We ran r2SCAN on Mg2NbRh5B2 (magnesium niobium rhodium boride) in P4/mbm, No. 127 and found that its Fermi-level DOS projected onto Nb 4d orbitals (per eV per Nb atom) is 1.26, its Fermi-level DOS projected onto Rh 4d orbitals (per eV per Rh atom) is 0.31 and its Fermi-level DOS projected onto B 2p orbitals (per eV per B atom) is 0.12.